Computed values

Nb3CuN (space group Pm-3m, No. 221), on the lattice of Nb3AuN | PBEsol+DMFT | largest paramagnetic-state d-shell local moment at long times: 0.142 μB | largest unscreened (instantaneous) d-shell local moment: 1.727 μB | mass enhancement factor: 1.139